DFT results

Mn2Fe2Ni3 [Imm2, no. 44] by MEAM (force field) (remark: without LO-TO splitting) -> highest Γ-point phonon frequency 291 cm-1